Calculated properties

Formula & Space group & System & Theory & Remark & Result \\
\hline
indium monophosphide (InP) & - & missing phosphorus atom ($\mathrm{v_{P}}$), in the q = +3 charge state & DFT-r2SCAN & such values missed their lab check, which had only other elements; one k-point can split like atoms by about 0.3 eV & In 3d core-electron binding energy shift ΔCEBE referenced to defect-free bulk (initial-state model, mean of 4 atoms at a distance of 3.1 Å from the defect centre) 1.30 eV; P 2p core-electron binding energy shift ΔCEBE referenced to defect-free bulk (initial-state model, mean of 12 atoms at a distance of 4.2 Å from the defect centre) 0.83 eV \\
bixbyite diindium trioxide & Ia$\bar{3}$, no. 206 & nitrogen–tungsten defect pair ($\mathrm{N_{O}}$–$\mathrm{W_{In}}$), q = +2, 6-fold coordinated In site, host In–O bond lengths 2.13–2.23 Å & DFT-r2SCAN & such values missed their lab check, which had only other elements & initial-state In 3d BE shift vs. pristine bulk (one atom, 2.8 Å from defect center) 0.84 eV; initial-state ΔE$_B$(In 3d), defective minus perfect crystal, for a single atom 3.0 Å from the defect centre (lower signed value of 2 site types there) 0.62 eV; initial-state In 3d core-level binding energy shift relative to the pristine crystal for an atom 3.0 Å from the defect center (higher value of 2 inequivalent site types at that distance) 0.69 eV; initial-state In 3d BE shift vs. pristine bulk (one atom, 3.7 Å from defect center) 0.87 eV; initial-state In 3d BE shift vs. pristine bulk (one atom, 3.9 Å from defect center) 0.77 eV; initial-state In 3d BE shift vs. pristine bulk (one atom, 4.3 Å from defect center) 0.82 eV \\
indium gallium zinc oxide (InGaZnO$_4$) & P2/m, no. 10 & indium on the gallium site ($\mathrm{In_{Ga}}$), 0 charge state, Ga and Zn arranged in ordered rows & DFT-r2SCAN & such values missed their lab check, which had only other elements & initial-state In 3d BE shift vs. pristine bulk (one atom, 0.0 Å from defect center) 0.11 eV; initial-state Ga 2p BE shift vs. pristine bulk (one atom, 3.1 Å from defect center) -0.03 eV; Zn 2p core-electron binding energy shift ΔCEBE referenced to defect-free bulk (initial-state model, mean of 2 atoms at a distance of 3.2 Å from the defect centre) 0.00 eV; Ga 2p core-electron binding energy shift ΔCEBE referenced to defect-free bulk (initial-state model, mean of 2 atoms at a distance of 3.4 Å from the defect centre) -0.05 eV; Zn 2p core-electron binding energy shift ΔCEBE referenced to defect-free bulk (initial-state model, mean of 4 atoms at a distance of 3.4 Å from the defect centre) -0.02 eV; initial-state In 3d BE shift vs. pristine bulk (one atom, 3.7 Å from defect center) 0.00 eV \\